Computed values

| Formula | System | Functional | Remark | Adsorption energy E_ads (negative = exothermic) [eV] |
|---|---|---|---|---|
| BCl3 adsorption complex on fully NH-terminated TiN(111), the NH sitting in the following N layer positions | coverage 1.08 per nm², intact | vdW-DF2 | not checked against measurements; an idealized termination | -0.44 |